Calculated properties

Within GGA-PBE, Pb2SnHfO6 (R3m, #160) (-4.5% uniaxial strain parallel to [11-20]) is found to have a me* of 0.35 m₀.
Within SevenNet-0 (machine-learned potential), NbMoPt6 (P-6m2) is found to have a formation energy of -0.50 eV/atom.